Simulation summary

| compound | space group | system | theory | remark | result |
|---|---|---|---|---|---|
| AlAs | - | Be$_{Al}$-Be$_{Al}$ pair, minimum-energy configuration at every charge state | HSE06 hybrid DFT | not checked against measurements | algebraically smallest eigenvalue of P$_{ij}$, the elastic dipole tensor, in the 0 charge state (positive if the crystal expands) -14.0 eV; median of the three elastic dipole tensor eigenvalues for the defect with charge 0 (positive when the crystal tends to expand) -4.6 eV; largest principal value of the elastic dipole tensor in charge state 0 (positive for lattice expansion) 0.1 eV |
| fluorinated beta-Ga$_2$O$_3$(010), 11.6 F/nm² | - | ligand transfer F* + Al(CH3)3 → CH3* + AlF(CH3)2, which hands CH3 to a top Ga atom (originally bonded to 3 F and 2 O), 1.37 nm² slab cell | ωB97M-V//r2SCAN+rVV10 | r2SCAN+rVV10 missed its lab check on barriers; a bond has opened before the start, over an unknown barrier; a more strongly bound state lies off this path; the saddle may be that of another motion; the surface is metastable, as it has a lower form | maximum energy climb along the path through desorption, from any state to a later one 1.73 eV |
| Ni$_2$Si | Pnma, no. 62 | point defect Hf$_{Si}$ | r2SCAN meta-GGA | - | net Bader charge of hafnium 1.56 e; local magnetic moment on Hf 0 μ_B; relaxation volume ΔV$_{rel}$ 10.0 Å3; minimum Hf-Ni distance 2.45 Å; minimum Hf-Si distance 3.01 Å |
| the aqueous oxidation of the Si-Si bond of SiH(OH)-SiH2 in the ring SiH(OH)(SiH2)5 (a cluster model of amorphous silicon) by peracetic acid | - | 3 further explicit waters, etchant at 1 mol/L, multistep oxidation | r2SCAN-D4/SMD//B3LYP-D4 | this method missed its lab check | Δ‡G at 25 °C (greatest increase from the reactants or any preceding local minimum) 55.2 kJ mol⁻¹; log10 k (Eyring, per bond, k in s⁻¹, 25 °C, 1 M etchant) 3.1 |